* intermetallic FeCo2Sn (#123): optPBE-vdW cell volume per atom 14 Å3/atom
* intermetallic Rh5Pt3 (#119): PBEsol+DMFT calculated bandgap energy 0.0 eV
* MgZnSSe (P2/m): r²SCAN average DOS within approximately ±0.2 eV of the Fermi level 0.128 states/eV per atom
* intermetallic La2CoGa8 (#123): optB88-vdW average DOS within approximately ±0.4 eV of the Fermi level 0.427 states/eV per atom